First-principles data

rev-vdW-DF2 gives the reaction CH3CH2CHC* → CH3CHCHC* + H* on Ir(211) a stretched C-H bond length in the TS geometry (bond breaking) of 1.47 angstrom, an imaginary frequency of the transition state (magnitude, rigid slab) of 664 cm⁻¹, a net adsorbate charge at the transition state from Bader analysis of -0.21 e and a zero-point vibrational energy correction to the forward reaction barrier of -0.11 eV.
optB88-vdW//rev-vdW-DF2 gives the surface dissociation step CHNH2* + * → CHNH* + H* on Al/Sc-terminated Al3Sc(111) (remark: not checked against measurements) a surface reaction energy ΔE, each adsorbate in its own cell of -0.29 eV.
r2SCAN+rVV10 gives one Mg atom on a free-standing octahedral (1T) TiS2 monolayer missing one S atom from the upper face and a nearest S atom from the lower face (TS for passing through the sheet) an energy penalty for distorting the sheet of 1.70 eV.
ωB97X-D3(BJ) gives gaseous MoF3Cl2⁻ (triplet, anion of: dichlorotrifluoromolybdenum) a shortest distance from the central molybdenum atom to a ligand fluorine atom of 1.858 angstrom, a largest Mo–F separation between centre and ligand of 1.956 angstrom, a shortest distance from the central molybdenum atom to a ligand chlorine atom of 2.283 angstrom, a largest Mo–Cl separation between centre and ligand of 2.405 angstrom, a Cl–Mo–Cl valence angle of 92 degrees and a narrowest Cl–Mo–F angle of 90 degrees.